Computed values

Calculations on tetragonal FeCo₂Ni (No. 123) with DFT-LDA yield a volume of 10.1 Å³/atom.